CuNCO (space group R-3) was studied in r²SCAN+D3(BJ), where its crystallographic density Dx equals 3.557 g/cm^3, its mean nearest-neighbour (NN) spacing equals 1.380 Å, its cell length a equals 13.67 Å, its lattice constant c equals 5.482 Å and its Cu-site bond length averaged over the 2 nearest neighbours equals 1.932 Å.

SrWF6 (space group P312) was studied in DFT-PBEsol, where its formation energy per atom equals -2.84 eV atom⁻¹.